Simulation summary

1. β-quartz-type AlPO₄: the RPA on two polymorphs RPA correction to the energy relative to the starting structure 0.0 meV per atom, ΔE_RPA relative to the initial structure 0.0 meV per atom, reduction in the energy above the starting structure due to the RPA correction 0.0 meV per atom
2. tetragonal InAgS₂: the RPA on two polymorphs RPA correction to the energy relative to the starting structure 0.0 meV per atom, ΔE_RPA relative to the initial structure 0.0 meV per atom